Pd3Sc3Mg2 (space group P6_3/mcm), point defect Pd_Sc^{0}, 32-atom supercell, elemental reference states by PET-MAD-S 1.6 (machine-learned potential) => formation energy 0.43 eV
SbBrCl3 (space group P1), point defect V_Br^{0} (site 1 of 2), 30-atom supercell, elemental reference states by rMS-RPBEl (remark: doubtful: it includes the strain energy of another functional's geometry) => formation energy 0.37 eV
GaAuSc (space group P-6m2), point defect V_Sc^{0} (site 1 of 2), 36-atom supercell, elemental reference states by r2SCAN+SOC (remark: doubtful: it includes the strain energy of another functional's geometry) => formation energy 2.73 eV
Ge3Si (space group R-3), neutral Si vacancy, 64-atom cell, Si-rich by MACE-MPA-0 (machine-learned potential) => formation energy 1.41 eV
GaIn2N3 (space group C222_1), point defect V_Ga^{0}, 24-atom supercell, elemental reference states by HSE06 hybrid DFT (remark: doubtful: it includes the strain energy of another functional's geometry) => formation energy 7.71 eV
HfTi3C2 (space group P63/mmc), neutral C interstitial, 48-atom cell, from the pure elements by r2SCAN+SOC (remark: doubtful: it includes the strain energy of another functional's geometry) => formation energy -2.33 eV
ZnCu2IrSc4 (space group R-3m), point defect V_Sc^{0} (8-fold site), 32-atom supercell, elemental reference states by PET-OMat-S (machine-learned potential) => formation energy 2.42 eV
AuMn2N (space group R-3m), point defect V_N^{0}, 28-atom supercell, elemental reference states by r2SCAN meta-GGA => formation energy 1.21 eV
InAlSe2 (space group Cc), neutral In vacancy, 32-atom cell, from the pure elements by DFT (PBEsol) => formation energy 0.74 eV
Sr2RaS3 (space group P-3m1), point defect V_S^{0} (next to 6 Sr), 24-atom supercell, elemental reference states by DFT (PBEsol) => formation energy 4.70 eV
CsLiSeO4 (space group F-43m), neutral Li vacancy, 56-atom cell, from the pure elements by r2SCAN meta-GGA => formation energy 5.72 eV
GaPt4Ca2Si3 (space group P-4m2), point defect Pt_Si^{0} (5-fold site), 40-atom supercell, elemental reference states by DFT (PBEsol) => formation energy 1.52 eV
AuAg2Sn (space group P4/mmm), neutral Au-on-Ag antisite, 32-atom cell, from the pure elements by mBEEF (remark: doubtful: it includes the strain energy of another functional's geometry) => formation energy 0.02 eV
MoNb2Zr3N6 (space group P-6m2), point defect Mo_Zr^{0} (site 2 of 2), 48-atom supercell, elemental reference states by r2SCAN+SOC (remark: doubtful: it includes the strain energy of another functional's geometry) => formation energy 2.29 eV
VWS3Se (space group P3m1), point defect Se_i^{0}, 36-atom supercell, elemental reference states by vdW-DF (remark: doubtful: it includes the strain energy of another functional's geometry) => formation energy 3.19 eV
FePtPdCu (space group I-4m2), neutral Pd vacancy, 32-atom cell, from the pure elements by r2SCAN meta-GGA => formation energy 1.84 eV
Al2In2N3P (space group Pm), point defect V_N^{0} (site 1 of 3), 32-atom supercell, elemental reference states by r2SCAN meta-GGA => formation energy 1.36 eV
PbLi2GeCl6 (space group R3), point defect Ge_Cl^{0} (site 2 of 2), 40-atom supercell, elemental reference states by r2SCAN+rVV10 => formation energy 4.51 eV
Al6Zn2Sr (space group P4/mmm), point defect Sr_Al^{0} (site 1 of 3), 36-atom supercell, elemental reference states by r2SCAN meta-GGA => formation energy 1.15 eV
Ga5InP5As (space group Cm), point defect V_P^{0} (site 1 of 5), 36-atom supercell, elemental reference states by HSE06 hybrid DFT (remark: doubtful: it includes the strain energy of another functional's geometry) => formation energy 2.10 eV
Bi3SnIn12 (space group P4/mmm), point defect In_Bi^{0} (site 2 of 2), 32-atom supercell, elemental reference states by PET-OMat-S (machine-learned potential) => formation energy -0.09 eV
AgIn3As2S2 (space group P-4m2), neutral In vacancy (next to 4 As), 32-atom cell, from the pure elements by r2SCAN meta-GGA (remark: doubtful) => formation energy 3.69 eV
laitakarite (Bi4Se2S), point defect Se_Bi^{0} (6-fold site), 28-atom supercell, elemental reference states by SevenNet-0 (machine-learned potential) (remark: doubtful: it includes the strain energy of another functional's geometry) => formation energy 0.97 eV
RuAsO4 (space group I4_1md), point defect V_Ru^{0}, 24-atom supercell, elemental reference states by r2SCAN meta-GGA => formation energy 3.50 eV